compound & space group & case & theory & result \\
\hline
SrRh6GeAs3 & P-6m2 & Sn substituting for As, 1 in 9 & v2-sregTM & average DOS within approximately ±0.4 eV of the Fermi level 0.465 states/eV per atom \\
ZnReF6 & R-3 & - & vdW-DF-cx+U+SOC & computed E$_{gap}$ 1.13 eV \\